Calculations on AlBN2 (Pc) (+1.5% uniaxial strain along [001], other dimensions held) with TASK yield a calculated Eg of 3.96 eV.
With PET-OMAD-S (machine-learned potential), we obtain for Zr₃Pd₄BiAs₃ (I222, No. 23) a transverse sound velocity vt of the polycrystalline aggregate of 2.054 km s⁻¹ and an elastic Debye temperature θD of 249.7 K.
Calculations on NbTi₂C₂N (Amm2, No. 38) with hybrid DFT (HSE06) yield a minimum optical phonon frequency ω_min at the Γ point (imaginary modes negative) of -58.68 cm-1.
Calculations on In₄BSb₅ (Imm2, No. 44) (+1% biaxial strain in the (001) plane) with DFT (r2SCAN) yield a minimum optical phonon frequency ω_min at the Γ point (imaginary modes negative) of 36.92 cm-1.
Calculations on ordered Al₀.₅Ga₀.₅P₀.₂₅As₀.₇₅ (Pmm2, No. 25) with MS-B86bl yield a calculated Eg of 1.37 eV.
With DFT (r2SCAN), we obtain for ordered Sc₀.₄In₀.₄Al₀.₂N (C2/m, No. 12) (remark: without LO-TO splitting) a highest-frequency Γ mode without LO–TO splitting of 646 cm-1.
With DFT (PBEsol), we obtain for MnIn (Pm-3m) (remark: not the ground state) a near-Fermi-level density of states (DOS, window half-width ≈ 0.4 eV) of 1.135 states/eV per atom, a largest normal-mode wavenumber at the simulation cell's Brillouin-zone center of 188.2 cm-1 and a largest on-site spin moment of 3.435 μB.
With hybrid DFT (HSE06), we obtain for WPd₂ (Immm, No. 71) (+3% biaxial strain in the (001) plane) (remark: without LO-TO splitting) a highest-frequency Γ mode without LO–TO splitting of 229 cm-1.
Calculations on RbK3Na2As2 (P3m1) with DFT (PBEsol) yield a cell volume per atom of 32.6 Å³ per atom.
Calculations on ordered Sn₀.₁₂₅Ge₀.₁₂₅Si₀.₇₅ (Pmm2, No. 25) (+3% shear strain between [010] and [001]) with PBE0 yield a calculated Eg (direct) of 1.481 eV.
Calculations on ordered ScSb₀.₂₅As₀.₇₅ (Pm-3m, No. 221) with PET-OMAD-S (machine-learned potential) yield a transverse sound velocity vt of the polycrystalline aggregate of 2.916 km s⁻¹ and an elastic Debye temperature θD of 349.6 K.
Calculations on Y₃N₂ (R-3m, No. 166) (on the lattice of Sc3N2) with DFT (PBEsol) yield a near-Fermi-level density of states (DOS, window half-width ≈ 0.2 eV) of 0.594 states/eV per atom.
Calculations on Sn2Cd2SeTe3 (R3m) with r²SCAN+rVV10+SOC yield a near-Fermi-level density of states (DOS, window half-width ≈ 0.2 eV) of 0.182 states/eV per atom.
Calculations on CsRbCaCl₄ (I4mm, No. 107) (+2.4% biaxial strain in the (001) plane) with DFT (r2SCAN) (remark: without LO-TO splitting) yield a highest-frequency Γ mode without LO–TO splitting of 250 cm-1.
With hybrid DFT (HSE06), we obtain for Na₂LiRhH₆ (P-3m1, No. 164) a cell volume per atom of 11.6 Å³ per atom.
With DFT (PBEsol), we obtain for hexagonal yttrium sesquioxide (P-3m1, No. 164) (+0.8% biaxial strain in the (0001) plane) a minimum optical phonon frequency ω_min at the Γ point (imaginary modes negative) of 140.2 cm-1, a mean high-frequency relative permittivity of 4.511, a zero-frequency electronic refractive index (directional average) of 2.124 and an optical birefringence (extraordinary minus ordinary) of -0.034. When unstrained Y2O3 (Ia-3) is measured, the electronic permittivity is 3.7 (from n squared) and the refractive index is 1.92 (at 589 nm).